DFT results

| Crystal | Case | Functional | Remark | Result |
|---|---|---|---|---|
| the reaction Rh(CH2CHCHCH2)(Cp)* → Rh(CH2CHCHCH2)* + (Cp)* on Rh(111) precovered with 12.7 H per nm² | 1.57 nm² cell | optB88-vdW//rev-vdW-DF2 | the same calculation in rev-vdW-DF2 missed its lab check on clean surfaces' barriers | transition-state energy relative to the gas-phase reactant -1.95 eV; TS energy shift, covered minus clean surface, gas-referenced 0.87 eV |
| reaction Ru(C2H5)Cp(CO)2* → RuCp(CO)2* + C2H5* on Ru(10-15) precovered with 4.1 C2H5 per nm² | 1.69 nm² cell | optB88-vdW//rev-vdW-DF2 | the same calculation in rev-vdW-DF2 missed its lab check on clean surfaces' barriers; any barrier to entering the layer is left out | transition-state energy relative to the gas-phase reactant -1.30 eV |
| (CH3)3CNH2* dissociation into (CH3)3CNH* + H* on the Mo(110) surface at an acac coverage of 2.3 nm⁻² | 1.75 nm² cell, acac: acetylacetonate | optB88-vdW//rev-vdW-DF2 | the same calculation in rev-vdW-DF2 missed its lab check on clean surfaces' barriers; the layer has a lower arrangement that the search missed; the barrier may be too high, as the path starts above the reactants' lowest state; any barrier to entering the layer is left out | transition-state energy relative to the gas-phase reactant 0.19 eV |
| CH2CHCH2 loss from Ir(CH2CHCH2)3* to give Ir(CH2CHCH2)2* and CH2CHCH2* on Ir(111) with a pre-existing adlayer of 3.1 CH2CHCH2 per nm² | 1.61 nm² cell | rev-vdW-DF2 | this method missed its lab check on clean surfaces' barriers; any barrier to entering the layer is left out | transition-state energy relative to the gas-phase reactant -0.42 eV |